low-cristobalite SiO₂(101) functionalized with 2.4 Me3SiO and 2.4 OH per square nanometre, recoil ejection of Si(CH3)3 from the surface, Si(CH₃)₃ launched as a whole with 9.128 eV along the outward normal, its Si having 1 bond to surface O and lying 2.25 Å below the outermost atom, 1.63 nm² surface cell, T = 0 K, single trajectory by r2SCAN molecular dynamics → magnetic moment within the Si(CH3)3's atomic spheres (at 11.8 fs) 0.00 μB, magnetic moment within the Si(CH3)3's atomic spheres (at 23.8 fs) 0.00 μB, magnetic moment within the Si(CH3)3's atomic spheres (at 37.3 fs) 0.00 μB, magnetic moment within the Si(CH3)3's atomic spheres (at 55.3 fs) 0.00 μB, magnetic moment within the Si(CH3)3's atomic spheres (at 74.8 fs) 0.00 μB, magnetic moment within the Si(CH3)3's atomic spheres (at 98.8 fs) 0.06 μB